r²SCAN gives orthorhombic Hf4CN (space group Cmmm, no. 65) an average DOS within approximately ±0.4 eV of the Fermi level of 0.425 states/eV per atom.

r²SCAN predicts that a (110) slab of tetragonal AgNiAl (space group I4mm, no. 107) (t_film = 10.6 Å) has a workfunction of 4.7 eV.

GGA-PBEsol predicts that a sheet of HfTaSe4 (under -3% of biaxial strain in its plane) has a workfunction of 4.9 eV.

GGA-PBE predicts that orthorhombic TiSiO4 (space group Pmn21, no. 31) has a ΔH_f of -2.7 eV atom⁻¹.

LDA predicts that monoclinic ordered Sc0.6In0.4N (space group C2/m, no. 12) (remark: doubtful: it includes the strain energy of another functional's geometry) has a ΔH_f of -1.4 eV atom⁻¹.

PBE0 gives tetragonal ordered Si0.5Ge0.5C (space group P-4m2, no. 115) (remark: doubtful: it includes the strain energy of another functional's geometry) an alloy formation enthalpy from the F-43m parent compounds SiC and GeC of 8.850 meV per atom.

LDA gives hexagonal CdZnPF (space group P-6m2, no. 187) an average DOS within approximately ±0.2 eV of the Fermi level of 0.095 states/eV per atom.

revPBE+D3(BJ) predicts that cubic InN has a computed HOMO-LUMO gap of 0.000 eV.

GGA-PBEsol predicts that cubic spinel SiGe2N4 has a cell volume per atom of 9 Å^3/atom.

MACE-MPA-0 (machine-learned potential) gives monoclinic SiCO4 (space group Cc, no. 9) (remark: without LO-TO splitting) a highest optical phonon frequency at Γ of 1194 cm^-1.

GGA-PBEsol gives P substituting for Se (P_Se) (next to 3 W) in hexagonal TaWSe4 (space group P-6m2, no. 187) (1 out of 16) an average DOS within approximately ±0.4 eV of the Fermi level of 0.469 states/eV per atom.

GGA-PBEsol gives trigonal GeSiC (space group P3m1, no. 156) an average DOS within approximately ±0.2 eV of the Fermi level of 0.185 states/eV per atom.